Simulation summary

r2SCAN predicts that MgCoB (P4/nmm, tetragonal) has a ΔEf of -0.17 eV/atom. AM05 gives Li3TaO4 (I-42m, tetragonal) a ΔEf of -2.57 eV/atom. mBEEF gives HfFeCoGa (F-43m, cubic) a ΔEf of -0.48 eV/atom. AM05 predicts that Ba3Ca (Fm-3m, cubic) has a ΔEf of 0.03 eV/atom. rVV10 gives Hf2TiSb (P4/mmm) a ΔEf of -0.21 eV/atom. PBEsol gives Nb3Sb (Pm-3n, cubic) a ΔEf of -0.34 eV/atom. r2SCAN gives ScAl2GaN4 (Pmm2, orthorhombic) a ΔEf of -1.37 eV/atom. r²SCAN+SOC predicts that LiCuHgSnS4 (I-4, tetragonal) has a ΔEf of -0.65 eV/atom. MS-PBEl gives SrCaIr4Ge4 (Cmmm, orthorhombic) a ΔEf of -0.65 eV/atom. PET-OMat-S (machine-learned potential) predicts that CrMoCo8 (P4/m, tetragonal) has a ΔEf of 0.06 eV/atom. HSE06 predicts that BaSrZrNbO6 (F-43m) (remark: doubtful: it includes the strain energy of another functional's geometry) has a ΔEf of -3.11 eV/atom. HSE06 predicts that BaAgGaSn2 (I-4m2, tetragonal) (remark: doubtful: it includes the strain energy of another functional's geometry) has a ΔEf of -0.41 eV/atom.